First-principles data

Formula, System, Functional, Remark, Result
bare Ru(0001), "surface Ru atom (bonded to 9 Ru, and to Mo of the adsorbate; level with the adsorbate-free surface's top heavy atom) beside the adsorbed product of the step MoO2Cl2 → MoO2Cl* + Cl*, coverage 0.99 per nm²", PBEsol ΔSCF on r²SCAN+rVV10 geometries, "its lab check passed, but had no case like this; the product may have lower forms", "binding energy of the Ru 3d5/2 photoemission line (zero at the Fermi level, calibrated using one measured line) 279.73 eV; Ru 3d5/2 BE shift from the substrate signal -0.26 eV"
bare RuAl(110), "surface Ru atom (bonded to 6 Al and 4 Ru, and to Cl of the adsorbate; 0.2 Å above the adsorbate-free surface's top heavy atom; one of 4 alike) beside intact adsorbed NbCl5, coverage 1.00 per nm²", PBEsol ΔSCF on r²SCAN+rVV10 geometries, "its lab check passed, but had no case like this; its calibration, in a metal, may not carry over; at best metastable, as a reacted form is lower", "binding energy of the Ru 3d5/2 photoemission line (zero at the Fermi level, calibrated using one measured line) 278.96 eV"